Computed values

BN [F-43m], C on N's site next to C on N's site, charge 0, atom: B with 2 N at 1.51 Å and 2 C at 1.63 Å, 1.6 Å from the defect
functional: r2SCAN ΔSCF
remark: such values missed their lab check, which had only other elements
B 1s initial-state CLS vs. defect-free bulk: -0.60 eV